crystal, symmetry, system, functional, average strain perpendicular to the loading direction [%]
alpha-Ga2O3, R-3c, -0.75% uniaxial strain along [1-100], PBEsol, 0.236
Ga2SeS, P-6m2, -2% uniaxial strain along [1-100], PBE+D3(BJ), 0.465
HfZr4N5, R-3m, +3% [0001] uniaxial strain, PBE, -0.843
YCo5, P6/mmm, -0.75% [0001] uniaxial strain, PBEsol, 0.243
HfVSSe3, P3m1, -0.5% [1-100] uniaxial strain, PBE+D3(BJ), 0.107
O3-NaRuO2, -, -3% [0001] uniaxial strain, PBE, 1.068
InGaN2, P3m1, -2.4% [1-100] uniaxial strain, PBE, 0.648
Ca2NI, R-3m, -1% uniaxial strain along [11-20], PBEsol, 0.228